Calculated properties

1. the aqueous equilibrium [Ru(NH3)(H2O)5]²⁺ + NH3 ⇌ [Ru(NH3)2(H2O)4]²⁺ + H2O: LC-ωPBE-D3(BJ)/SMD//B3LYP-D4 with no outer waters (remark: the same calculation in ωB97M-V/SMD missed its lab check; the method's mean absolute error on like measurements is 8.8 log units) log10 of the binding constant at 25 °C 9.7
2. otherwise clean Ge0.875Sn0.125(001)-2×1 with its in-plane lattice constant fixed to that of Ge (strain −1.9%), reaction H* + H* → H2(g) (recombinative desorption) at neighbouring atoms of two dimers in one row (Ge-H and Ge-H), in-plane supercell area 2.56 nm²: r2SCAN+rVV10 (remark: one random arrangement of the alloy) H-H distance at the transition state (a bond that the reaction forms) 0.95 Å, Ge-H distance at the transition state (a bond that the reaction breaks, shorter of two) 1.87 Å, Ge-H distance at the transition state (a bond that the reaction breaks, longer of two) 1.92 Å, lower bound on the transition state's imaginary frequency 268 cm-1
3. Cl⁺ fragment ion production via e⁻ + S2Cl2 → SSCl + Cl⁺ + 2e⁻ in the gas phase, parent molecule: disulfur dichloride: r2SCAN-D4//ωB97X-D3(BJ) (remark: not checked against measurements) thermochemical threshold energy at 0 K 15.16 eV
4. w-GaN:Sc with Sc at 33.3% of cation sites, (0001) film, +1% epitaxial strain, one Ga32Sc16N48 SQS supercell: r2SCAN+rVV10 (remark: this method missed its lab check) optical permittivity perpendicular to c 5.80, optical permittivity along c 5.96
5. cubic BaNbO3, DFT-r2SCAN optimised crystal structure: r2SCAN + SOC ballistic conductance per area (across the (001) plane) 0.436 ×10¹⁵ S/m², ballistic conductance per area (across the (110) plane) 0.495 ×10¹⁵ S/m², ballistic conductance per area (across the (111) plane) 0.511 ×10¹⁵ S/m²
6. 4H-SiC (P6_3mc), Hg atom occupying a Si lattice site (HgSi), at the h site of Si, total magnetic moment 1 μ_B for q = -1 and 0 μ_B for q = -2: DD-r2SCAN (remark: such barriers missed their lab check, and real ones can be far lower) classical capture barrier from the configuration-coordinate curves (electron capture at charge -1) 1.48 eV, Marcus capture barrier (electron capture at charge -1) 1.78 eV, Marcus capture barrier (hole capture at charge -2) 1.65 eV
7. diamond cubic Si (Fd-3m), B on Si's site next to Se on Si's site, charge +1, atom: B with 3 Si at 2.08 Å and 1 Se at 2.46 Å, part of the defect: r2SCAN ΔSCF (remark: such values missed their lab check, which had only other elements; one k-point can split like atoms by about 0.3 eV) initial-state part of the B 1s shift (relative to B on Si's site at charge -1) 1.74 eV
8. unsupported (001) nanosheet comprising 6 cationic layers of m-Hf0.5Zr0.5O2 (P21/c), alternating Hf and Zr planes, 2 NH3 adsorbed per 27 Å² cell on each surface: r2SCAN+rVV10 (remark: not checked against measurements; sensitive to the arrangement of H) mean bond length of NH2 bound to 2 cations (at the face with the lower vacuum level) 2.28 Å, mean Bader charge of NH2 bound to 2 cations (at the face with the lower vacuum level) -0.62 e, mean bond length of NH3 bound to 1 cation (at the face with the lower vacuum level) 2.43 Å, mean Bader charge of NH3 bound to 1 cation (at the face with the lower vacuum level) 0.04 e, mean bond length of O bound to 2 cations (at the face with the lower vacuum level) 2.04 Å, mean Bader charge of O bound to 2 cations (at the face with the lower vacuum level) -1.29 e
9. Lu3Cu3Ga8 (Immm), r2SCAN-optimized geometry with lattice parameters a < b < c: r2SCAN + Boltzmann transport with a constant mean free path (remark: not checked against measurements) transverse orbital magnetoresistance Δρ/ρ (averaged over three axes, with field times mean free path at 100 T nm) 3.9 %, transverse orbital magnetoresistance Δρ/ρ (averaged over three axes, with field times mean free path at 1000 T nm) 75 %, longitudinal orbital magnetoresistance Δρ/ρ (averaged over three axes, with field times mean free path at 100 T nm) 1.6 %, longitudinal orbital magnetoresistance Δρ/ρ (averaged over three axes, with field times mean free path at 1000 T nm) 25 %
10. hydrogen-doped P6₃mc ZnO with 2.08% substitution on the oxygen sublattice (8.8×10²⁰ dopant atoms/cm³), regular array of uncharged dopant atoms, r2SCAN-optimized cell of the undoped host, site point group 3m, spin-orbit effects omitted: LAK on r2SCAN geometries (remark: the same calculation in HSE06 missed its lab check; another form is close in energy, and other methods may prefer it) optical effective mass along c (undoped host with as many electrons in rigid bands) 0.427 m_e, optical effective mass perpendicular to c (undoped host with as many electrons in rigid bands) 0.443 m_e
11. TiI3* ⟶ TiI2* + I* at the Al-terminated (110) facet of γ-phase TiAl: optB88-vdW//rev-vdW-DF2 (remark: this method puts whole depositions too far uphill) reaction energy (each species adsorbed separately) 0.19 eV
12. L12 ScPd3: RPBE (remark: not checked against measurements) product ρλ of resistivity and mean free path (constant mean free path) 12.4 ×10⁻¹⁶ Ω m²
13. subsurface Cl interstitial at the Si-terminated (112) surface of tetragonal MoSi2, 1.2 chlorine atoms per nm², in the most stable of the sites lying 2.15 to 4.3 Å under the surface: rev-vdW-DF2 (remark: this method missed its lab check on pure metals; metastable, as a structure with a displaced host atom lies over 1 eV lower) absorption energy (Cl taken from gaseous HCl minus ½ H2, negative if exothermic) 7.38 eV, energy relative to Cl on the surface 8.90 eV
14. elementary step CH3C(CH)(CH3)NH2* + * → CH3C(CH)CH3* + NH2* on Cu(111): rev-vdW-DF2 C-N distance in the transition state (breaking bond) 2.23 Å, magnitude of the transition state's imaginary frequency (rigid slab) 305 cm-1, net Bader charge on the adsorbate in the transition state -0.59 e, zero-point correction to the forward barrier -0.14 eV
15. cubic diamond (C), substitutional Rh atom (RhC), defect charge +1, concentration 1e20 cm⁻³, carrier-phonon scattering not included: HSE06 (partly with r2SCAN force constants) + T-matrix and Boltzmann transport (remark: the same calculation in r2SCAN missed its lab check on dopants that give free carriers; from a small supercell, whose images affect the defect strongly) mean phonon-defect scattering rate from the mass change alone (4 THz) 3.8 ns⁻¹, mean phonon-defect scattering rate from the mass change alone (6 THz) 48 ns⁻¹, mean phonon-defect scattering rate from the mass change alone (8 THz) 730 ns⁻¹, mean phonon-defect scattering rate from the mass change alone (12 THz) 130 ns⁻¹, mean phonon-defect scattering rate from the mass change alone (16 THz) 65 ns⁻¹, mean phonon-defect scattering rate from the mass change alone (24 THz) 75 ns⁻¹
16. gas-phase dissociation Ge(OH)(OtBu)⁺ → Ge(OtBu) + OH⁺: ωB97M-V//ωB97X-D3(BJ) (remark: not checked against measurements) dissociation energy at 0 K 8.46 eV
17. InGaZnO4 in the R3m structure with 25% Al occupancy of the Ga positions (dopant density 3.1×10²¹ cm⁻³), non-SOC calculation, crystal with distinct Ga and Zn layers, ordered array of charge-neutral dopants, undoped lattice constants from r2SCAN: LAK on r2SCAN geometries (remark: the same calculation in HSE06 missed its lab check) computed change in the band gap on doping (between the host-like band edges) 0.132 eV
18. a-GaZnO (Ga:Zn = 1:1), O atom (neighbours Ga at 1.80 Å (which has 4 O), Ga at 1.86 Å (4 O), Zn at 2.00 Å (4 O); 2.24 Å from the defect) at an O vacancy (charge +1; the missing O was bonded to 1 Ga and 2 Zn; nearest metals Zn at 1.6 Å, Zn at 2.0 Å, Ga at 2.8 Å, Ga at 3.2 Å and Ga at 3.4 Å): LAK on r2SCAN geometries (remark: not checked against measurements; a learned potential made the glass; this form is never the stable one in HSE06) isotropic ¹⁷O hyperfine coupling -54.0 MHz, principal ¹⁷O hyperfine value (smallest in size) -46.7 MHz, principal ¹⁷O hyperfine value (middle in size) -46.9 MHz, principal ¹⁷O hyperfine value (largest in size) -68.3 MHz
19. C49 HfSi2 (Cmcm): r2SCAN+rVV10//rev-vdW-DF2 formation energy -0.6 eV/atom
20. amorphous InGaZnO_x (In/Ga/Zn molar ratio 5/1/6), In atom (neighbours O at 2.04, 2.10, 2.13, 2.15 and 2.28 Å; nearest metal Zn at 2.91 Å; 2.52 Å from the defect) at interstitial H (charge 0; as H on metal; nearest metals Zn at 1.7 Å, In at 2.5 Å, Zn at 3.1 Å, In at 3.1 Å and In at 3.3 Å): DFT (r2SCAN) (remark: a learned potential made the glass; the structure isn't a minimum in HSE06; this method's Ga and In couplings were 30 to 70% too small in two measured radicals; the isotropic part lacks core polarization; this form is never the stable one in HSE06) isotropic ¹¹⁵In hyperfine coupling -97.0 MHz, principal ¹¹⁵In hyperfine value (smallest in size) -85.0 MHz, principal ¹¹⁵In hyperfine value (middle in size) -102 MHz, principal ¹¹⁵In hyperfine value (largest in size) -103 MHz
21. a Si dangling bond (backed by two O and one Si) near the interface of SiO2 on Si(001) (model 2), 0.9 Å into the amorphous SiO2 from interface 1, total charge +1, reaction: Si-H → bare Si + H in a nearby bond: hybrid DFT (HSE06) (remark: one path at one site in one model; this method missed its lab check) reverse barrier 0.58 eV
22. wurtzite Al0.67Sc0.33N with Zn on 4.17% of the cation sites and O on 4.17% of the anion sites, stress-free, one quasi-random Al30Sc16Zn2N46O2 cell, single domain: hybrid DFT (HSE06) (remark: not checked against measurements) elastic constant C11 308 GPa, elastic constant C12 152 GPa, elastic constant C13 131 GPa, elastic constant C33 188 GPa, elastic constant C44 104 GPa
23. initially bare β-Si3N4(10-10) surface after substitution of 3 F for each of 3.0 N atoms per nm², reaction N(surface) + 3 HF(g) → 3 F(surface) + NH3(g), 1.32 nm² slab cell: HSE06//r2SCAN+rVV10 (remark: not checked against measurements; a rebuilt layer, which a real surface needn't reach) mean reaction energy (from zero up to this coverage) -6.10 eV, mean reaction energy (from 2.3 per nm² up to this coverage) -2.82 eV
24. the Σ3 (77-5)/(-1 -1 11)[1-10] asymmetric tilt grain boundary in fcc Al: DFT-PBEsol (remark: the same calculation in r2SCAN missed its lab check) grain boundary energy 0.403 J/m²